Formula; Symmetry; System; Method; Result
tetragonal Ag2SrF8; I422; -; HSE06; "electronic part of the relative permittivity (εel) 2.44; refraction index 1.56; birefringence magnitude 0.064; sub-bandgap reflectance 0.048; αe 13.5 Å³ per formula unit"
LiHC2O2; P-1; holes; r2SCAN with spin–orbit coupling; "S (600 K, doping 1e+18 cm⁻³) 848 μV/K; S (600 K, doping 1e+19 cm⁻³) 649 μV/K; S (600 K, doping 1e+20 cm⁻³) 451 μV/K; S (600 K, doping 1e+21 cm⁻³) 255 μV/K"